Computed values

Q: What does LDA give for a Cd$_2$HgSTe$_2$(010) slab (space group Imm2, orthorhombic) (6.7 Å film)?
A: The electron affinity χ is 4.25 eV.

Task: estimate the r2SCAN result for a neutral vacant Si site (VSi) (site 1 of 4) in SnSi$_4$Ge$_5$ (space group R3m, rhombohedral) (30-atom cell, from the pure elements) (remark: doubtful: it includes the strain energy of another functional's geometry).
Answer: E$_f$ 2.98 eV

Task: estimate the PBE result for an Ag$_3$Al$_4$(11$\bar{2}$0) slab (space group R3m, rhombohedral) (4.4 Å film).
Answer: work function 4.22 eV

Task: estimate the PBEsol result for LaYTa2O8 (space group P2).
Answer: electron band mass 1.63 mₑ

Task: estimate the PBEsol result for a Co$_2$Si(001) slab (space group Pnma, orthorhombic) (3.5 Å film).
Answer: surface formation energy 2.66 J m⁻²

Q: What does r2SCAN give for Sb substituting for Te (next to 3 Ti) in a sheet of TiPtSe2Te2 (1 in 8)?
A: The substitution energy is 1.25 eV.

Task: estimate the HSE06+D3(BJ) result for Zn$_2$PI (space group R3m, rhombohedral).
Answer: theoretical band gap 1.72 eV

Q: What does PBE give for a CoNi$_2$Si$_6$(10$\bar{1}$0) slab (space group P$\bar{3}$m1, trigonal) (9.8 Å film)?
A: The work function is 4.76 eV.

Q: What does HSE06 give for a GeSi$_3$(11$\bar{2}$0) slab (space group R3m, rhombohedral) (7.8 Å film, hydrogen-capped)?
A: The ionization energy is 5.10 eV.

Q: What does BLYP give for a Nb$_2$O$_5$(010) slab (space group Pmmn, orthorhombic) (12.9 Å film)?
A: The theoretical minimum vertical band gap is 2.264 eV.
Experimentally, bulk Nb2O5 (orthorhombic, Pbam) has a band gap of 3.5 eV.

Q: What does PBEsol give for a GeSiO$_4$(001) slab (space group C2, monoclinic) (6.3 Å film)?
A: The surface formation energy is 1.27 J m⁻².

Q: What does PBE give for Zn at the Al position (ZnAl) in Ag$_2$GaAlO$_4$ (space group P$\bar{3}$m1, trigonal) (1 in 4)?
A: The substitution energy is 5.18 eV.